Calculated properties

formula; case; method; remark; net W growth per cycle (400 °C) [atoms/nm²]
thermal ALD of tungsten films on W(110) from WF₆, with CH₃CH(CH₃)OH as the second reactant; doses: 10 Pa for 2 s then 100 Pa for 10 s, with 5 s purges; a mean-field microkinetic model on RPBE//rev-vdW-DF2 (worse than guessing on published processes); "this model missed its lab check; etching, with solid WC favoured; that may be false, as this functional puts deposition too far uphill; etching may be this functional's error"; -0.70